At the PBEsol on HSE06 geometries level, cobalt on the tin site in rutile SnO2 [No. 136] (charge +1, spin 1, about C2v symmetry, nucleus: Sn with 6 O at 2.03 to 2.28 Å, 3.92 Å from the atom with the most spin, mean of 2 alike) (remark: the ground state is unsure; another electronic state than HSE06's; not a gapped ground state in this method; the isotropic part lacks core polarization) shows an a_iso(¹¹⁹Sn) of 38.5 MHz and an anisotropic ¹¹⁹Sn hyperfine coupling constant b (A∥ = a + 2b) of 1.05 MHz.